Calculated properties

SnGe₂Si₂ in C2/m, (001) face, H-terminated 11.0 Å slab by N12 → calculated VBM–CBM gap 0.78 eV
Ca₂MgRh₂ in C2/m by HISS → calculated VBM–CBM gap 0.00 eV
Ga₂BN₂P in Imm2, (100) face, 6.4 Å thin film by DFT-HSE06 → calculated VBM–CBM gap 2.72 eV
Sr2SnO2S2 in C2/m, (010) surface, 3.8 Å film by DFT-HSE06 → calculated VBM–CBM gap 4.14 eV
Ta₃WMo in C2/m, (010) face, 9.1 Å thin film by DFT-HSE06 → calculated VBM–CBM gap 0.00 eV
Cd4AsSe2I in I-42m by HISS → calculated VBM–CBM gap 1.54 eV
nickel monogermanide in P4/nmm by PBEsol+DMFT → calculated VBM–CBM gap 0.00 eV
ZrFe₄Si₂ in P4₂/mnm, (001) face, 5.5 Å thin film by DFT-HSE06 → calculated VBM–CBM gap 0.00 eV
CsCO in I4/mmm by RS-DDH → calculated VBM–CBM gap 4.75 eV
CdHg₂S₂Se in Cmc2₁, (010) face, 7.3 Å thin film by DFT-PBEsol → calculated VBM–CBM gap 0.91 eV
CaMgPd, (100) film, about 14 Å thick, with indium in place of the outermost magnesium by DFT-PBEsol → calculated VBM–CBM gap 0.00 eV
half-Heusler TiNiGe in F-43m, (110) surface, 11.9 Å film by GW (G0W0 from r2SCAN) → calculated VBM–CBM gap 0.49 eV